Calculated properties

HSE06 gives Gd6WO12 (R-3) a calculated smallest direct gap of 4.45 eV.
r2SCAN predicts that ZnSnF$_{4}$ (C2/c, no. 15) has a calculated smallest direct gap of 3.38 eV.
HSE06 gives Ge$_{2}$ClF$_{3}$ (P2$_{1}$2$_{1}$2$_{1}$, no. 19) a calculated smallest direct gap of 5.04 eV and a calculated E$_{gap}$ with SO coupling of 5.04 eV.
HSE06+D3 predicts that LiAlTe$_{2}$ (lithium aluminum telluride) (I$\bar{4}$2d, no. 122) has a calculated smallest direct gap of 2.94 eV, a calculated E$_{gap}$ with SO coupling of 2.69 eV, a mass density of 4.29 g cm⁻³ and an energy relative to competing phases of -49 meV atom⁻¹.
r2SCAN predicts that Mg$_{2}$Al$_{4}$B$_{2}$O$_{11}$ (C2/c, no. 15) has a calculated smallest direct gap of 5.74 eV.
HSE06 predicts that KBiO(SO4) (P-1) has a calculated smallest direct gap of 5.02 eV and a calculated E$_{gap}$ with SO coupling of 4.51 eV.
HSE06 gives ordered Hg$_{0.75}$Zn$_{0.25}$Te$_{0.25}$S$_{0.75}$ (R3m, no. 160) a calculated smallest direct gap of 0.71 eV and a calculated E$_{gap}$ with SO coupling of 0.59 eV.
HSE06 gives BaAlGeN3 (P21) a calculated smallest direct gap of 4.17 eV, a calculated E$_{gap}$ with SO coupling of 4.17 eV, a mass density of 5.69 g cm⁻³ and an energy relative to competing phases of 20 meV atom⁻¹.
HSE06 predicts that Be$_{8}$BCl$_{3}$F$_{16}$ (P6/m, no. 175) has a calculated smallest direct gap of 6.35 eV.
r2SCAN predicts that BaMg$_{2}$GaAlN$_{4}$ (P2/m, no. 10) has a calculated smallest direct gap of 2.46 eV.
HSE06 gives ordered Ge$_{0.5}$Si$_{0.5}$O$_{2}$ (Cmmm, no. 65) a calculated smallest direct gap of 5.29 eV and a calculated E$_{gap}$ with SO coupling of 5.29 eV.
HSE06 predicts that BaCd3Al2Si2O10F2 (C2) has a calculated smallest direct gap of 4.69 eV and a calculated E$_{gap}$ with SO coupling of 4.53 eV.